Formula; Space group; Method; Average of the 2 shortest interatomic distances from the Sb site [angstrom]
sodium antimony disulfide; C2/c; DFT-PBEsol; 2.490